HSE06 hybrid DFT predicts that ScYAl2N4 (P2/m) has an average volume per atom of 10.6 Å³ per atom.

HSE06 hybrid DFT gives NbNiSn (F-43m) (at 4.5 GPa) a frequency of the lowest Γ-point optical mode (negative values denote imaginary frequencies) of 208.2 cm-1.

HSE06+D3(BJ) gives ScSb3STe5 (Pm) a calculated minimum direct band gap of 0.889 eV and a directionally averaged hole effective mass (harmonic mean) of 0.144 m_e.

DFT-LDA predicts that VRhGe (vanadium rhodium germanide) (F-43m, cubic) has a calculated minimum direct band gap of 0.808 eV.

LDA (VWN) predicts that Zr2Se3Te (P3m1) has a density of states within about 0.2 eV of the Fermi energy of 0.208 states/eV per atom.

SCAN gives NaBaAgSnTe3S (P1, triclinic) (remark: doubtful: it includes the strain energy of another functional's geometry) a ΔH_mix relative to NaBaAgSnS4 (I-4) and NaBaAgSnTe4 (I-4) of 12.96 meV/atom.

PET-OMat-S (machine-learned potential) gives KCoTe2 (R3m) a frequency of the lowest Γ-point optical mode (negative values denote imaginary frequencies) of 80.52 cm-1.

PET-MAD-S 1.6+D3(BJ) (machine-learned potential) predicts that SrCa2NSb (P4/mmm, tetragonal) has an elastic stiffness constant C44 of 40.22 GPa, a Hill-averaged Poisson ratio of 0.181, a polycrystalline longitudinal sound velocity of 5.440 km/s, a polycrystalline transverse sound velocity of 3.394 km/s and a Θ_D (elastic) of 385.5 K.

PET-OMat-S (machine-learned potential) predicts that the Rh-Pd-Zn compound RhPd3Zn4 (P4/mmm, tetragonal) has an average volume per atom of 14.2 Å³ per atom.

PBE0 predicts that SrCaYAgSe4 (P2/m) (+1.6% biaxial strain in the (001) plane) has a calculated bandgap energy of 2.60 eV.

r2SCAN meta-GGA gives AgHgPTe4 (Pc, monoclinic) (remark: without LO-TO splitting) a highest Γ-point phonon frequency of 336 cm-1.

HSE06 hybrid DFT predicts that Sc2InAlN4 (scandium indium aluminum nitride) (Cmmm, orthorhombic) has a calculated bandgap energy of 2.07 eV.